Calculated properties

DFT-r2SCAN run on tetragonal ordered Sr0.5Ca0.5Ag [P4/mmm] finished: ρλ figure of merit along the worst transport axis = 11.7 ×10⁻¹⁶ Ω m²